Computed values

Nd2SiS (I41/amd), (001) surface; RPBE; DFT-RPBE adsorption energy E_ads of C: 4.03 eV
Ag2Zn2F7 (Fd-3m); r²SCAN; atomic volume: 12.7 Å^3/atom
indium aluminum phosphide InAlP2 (P-4m2), O(i); the study of a defect (r2SCAN, against HSE06's band edges); formation energy of the defect with the Fermi level at mid-gap, under growth conditions that favour it: 2.23 eV; interstitial formation energy at mid-gap (elemental reference): -2.29 eV
K3Sb2Cl9 (Pnma); r2SCAN+rVV10; atomic volume: 30.2 Å^3/atom
ZnSe (P63mc); r2SCAN+rVV10; computed electronic band gap: 1.89 eV [expt.: ZnSe (F-43m): band gap 2.69 eV (bulk, UV-Vis absorption)]
intermetallic Fe2Pt3Al (Cmmm), V(Fe)×, Fe-rich; r²SCAN; defect formation energy: 0.76 eV
AsCuGeS (Pmn2_1); HSE; E_f: -0.28 eV per atom
AuPSe (Pnma); r²SCAN; magnetic moment per atom: 0.00 Bohr magnetons per atom
intermetallic Co3Ir (Pm-3m), single antimony impurity atom; r²SCAN; dilute heat of solution of Sb: 0.58 eV; dissolution energy of antimony at saturation: 1.24 eV; relaxation volume of the Sb solute: 7.8 Å^3
IrCu63 (Fm-3m), no spin; r²SCAN; computed electronic band gap: 0.00 eV
AlO6SbSr2 (I4/m); r²SCAN; magnetic moment per atom: 0.00 Bohr magnetons per atom
rhodium germanide Rh3Ge7 (Im-3m); r²SCAN; density: 8.30 g/cm³; energy above the convex hull of competing phases: 75 meV/atom; crystal binding energy relative to isolated atoms: 4.60 eV per atom; Fermi-level density of states: 0.24 per eV per atom